{"formula": "RbTl2TiCl6", "sg": "P-1", "xc": "r²SCAN+U+rVV10", "hole mass (at 10° from [101]) [m_e]": 2.1, "hole mass (at 8° from [10−1]) [m_e]": 6.7, "hole mass (at 2° from the normal to the ac plane) [m_e]": 36}
{"formula": "monoclinic InCaF₅", "sg": "C2/c, monoclinic", "xc": "r2SCAN", "hole mass (at 8° from the normal to the bc plane) [m_e]": 4.2, "hole mass (along b) [m_e]": 8.0, "hole mass (at 8° from c) [m_e]": 25}
{"formula": "SiSe2", "sg": "Cmc21", "xc": "r²SCAN+rVV10", "hole mass (along a) [m_e]": 0.30, "hole mass (along c) [m_e]": 1.4}
{"formula": "rhombohedral Cr₂PbTl₂O₈", "sg": "R3̄m, rhombohedral", "xc": "r2SCAN", "hole mass (in the ab plane) [m_e]": 1.8, "hole mass (along c) [m_e]": 4.3}
{"formula": "tetragonal MnLi₆S₄", "sg": "P4₂/nmc, tetragonal", "xc": "r2SCAN", "hole mass (in the ab plane) [m_e]": 5.7, "hole mass (along c) [m_e]": 9.7}
{"formula": "monoclinic SnY₂K₂S₆", "sg": "C2/m, monoclinic", "xc": "r²SCAN+rVV10", "hole mass (along b) [m_e]": 0.59, "hole mass (along a) [m_e]": 1.6, "hole mass (normal to the ab plane) [m_e]": 23}
{"formula": "monoclinic NpNa₅O₆", "sg": "C2/m, monoclinic", "xc": "r2SCAN", "hole mass (at 7° from [10−1]) [m_e]": 2.7, "hole mass (at 6° from [101]) [m_e]": 7.7, "hole mass (along b) [m_e]": 8.1}
{"formula": "Ra3In2O5Cl2", "sg": "I4/mmm", "xc": "r2SCAN", "hole mass (in the ab plane) [m_e]": 0.62}
{"formula": "orthorhombic Au₃Rb₅O₂", "sg": "Pbam, orthorhombic", "xc": "r²SCAN+rVV10", "hole mass (along c) [m_e]": 2.5, "hole mass (along a) [m_e]": 4.0, "hole mass (along b) [m_e]": 15}
{"formula": "YAsO3", "sg": "R-3", "xc": "r²SCAN+rVV10", "hole mass (in the ab plane) [m_e]": 6.7, "hole mass (along c) [m_e]": 8.7}
{"formula": "hexagonal CsCmO₂", "sg": "P6₃/mmc, hexagonal", "xc": "r2SCAN", "hole mass (in the ab plane) [m_e]": 4.9}
{"formula": "orthorhombic InSe₂O₅F", "sg": "C222₁, orthorhombic", "xc": "r2SCAN", "hole mass (along a) [m_e]": 1.9, "hole mass (along c) [m_e]": 4.2, "hole mass (along b) [m_e]": 26}
{"formula": "rhombohedral ZrSr₇Si₆O₂₁", "sg": "R3̄, rhombohedral", "xc": "r2SCAN", "hole mass (in the ab plane) [m_e]": 5.5, "hole mass (along c) [m_e]": 4.7}
{"formula": "triclinic BaAsF₇", "sg": "P1̄, triclinic", "xc": "r2SCAN", "hole mass (along a) [m_e]": 1.1}
{"formula": "tetragonal ZnK₂GeS₄", "sg": "I4̄, tetragonal", "xc": "r²SCAN+rVV10", "hole mass (in the ab plane) [m_e]": 1.4, "hole mass (along c) [m_e]": 0.66}
{"formula": "monoclinic CuSe₂Cl", "sg": "P2₁/c, monoclinic", "xc": "r²SCAN+rVV10", "hole mass (at 4° from a) [m_e]": 0.99, "hole mass (along b) [m_e]": 1.4, "hole mass (at 4° from the normal to the ab plane) [m_e]": 15}